Simulation summary

Sr2Ir2O7 (Fd-3m), (331) surface | r2SCAN meta-GGA | surface energy γ: 1.1 J/m^2
Ba3Ru2IrO9 (R-3m), (11-20) surface | r2SCAN meta-GGA | surface energy γ: 1.0 J/m^2